{"compound": "Pu4SO3F4", "space_group": "I-42m", "method": "PBEsol", "net magnetic moment μ [Bohr magnetons per atom]": 1.67}